Simulation summary

DFT-LDA run on Bi3SbSe3Te3 in Cm, #8, neutral Sb_{Bi} (site 1 of 3), supercell size: 30 atoms finished: computed widest gap near the Fermi level = 0.311 eV, computed gap between filled and empty levels = 0.311 eV
DFT (PBEsol) run on PtAgCu3 in I4mm, #107, neutral Pt_{Cu} (next to 9 Cu and 4 Pt), supercell size: 25 atoms finished: density of states within about 0.4 eV of the Fermi level = 0.458 states/eV per atom
DFT (PBEsol) run on Pb7S2Te5 in P-1, #2, In_{Pb} (next to 3 S and 3 Te), site fraction 1/14 finished: substitution energy = 0.51 eV
DFT (PBEsol) run on (001)-oriented Nb4SnSe8 surface in F-43m, #216, 10.5 Å slab finished: work function = 4.72 eV
MACE-MPA-0 (machine-learned potential) run on La2Cu3Pd3Ni4 in Cmmm, #65 finished: transverse speed of sound in a polycrystal = 2.373 km/s, elastic Debye temperature = 312.1 K
r²SCAN+D3(BJ)-ATM run on In7GaSe5S3, freestanding sheet (remark: doubtful) finished: ionization energy = 6.24 eV
DFT (PBEsol) run on Ag2Cu in C2/m, #12, Cd_{Ag} (site 3 of 3), site fraction 1/24 finished: density of states within about 0.4 eV of the Fermi level = 0.281 states/eV per atom
optPBE-vdW run on YClBr2 in C2/m, #12, freestanding sheet, 1L finished: electron affinity = 3.56 eV
HSE06 hybrid DFT run on NiAuAgIn2 in P3m1, #156, neutral Ag_{In} (next to 3 Ag, 3 Au, 3 In and 2 Ni), 30-atom simulation cell, with respect to the elemental phases (remark: doubtful: it includes the strain energy of another functional's geometry) finished: defect formation energy = 0.54 eV
DFT-LDA run on (11-20)-oriented Cu7Al surface in R-3m, #166, 5.2 Å slab (remark: doubtful: it includes the strain energy of another functional's geometry) finished: surface energy = 1.80 J/m2
DFT (PBEsol) run on NaF3 in R-3m, #166 (remark: without LO-TO splitting) finished: top optical phonon = 487 cm-1
DFT-LDA run on ZrTiSe4 in P2/m, N substituting for Se (next to 2 Ti and 1 Zr), 1 in 16 finished: substitution energy = 0.06 eV
optB88-vdW run on TiAg4 in C2/m, #12, W_{Ti}, site fraction 1/6 finished: density of states within about 0.4 eV of the Fermi level = 0.845 states/eV per atom
DFT (PBEsol) run on Ti2Ni3Cu3 in R32, #155, neutral Ni_{Ti}, 32-atom simulation cell, with respect to the elemental phases finished: defect formation energy = 2.00 eV
DFT (PBEsol) run on Zn2Hg2SeTe3 in Cm finished: volume = 29.7 Å³/atom
vdW-DF3-opt2 run on Hf3S4Se2 in P31m, #157, freestanding sheet, 1L (remark: doubtful: it includes the strain energy of another functional's geometry) finished: energy of formation = -1.54 eV/atom